Q: What does DFT-LDA give for Sr4Te3 (R-3m, No. 166) (-1.6% uniaxial strain along [1-100]) (remark: doubtful: this method may have relaxed the cell to another structure than the given one)?
A: The strain energy is -3.451 meV per atom and the longitudinal stress in uniaxial tension (+) or compression (−) is -0.135 GPa.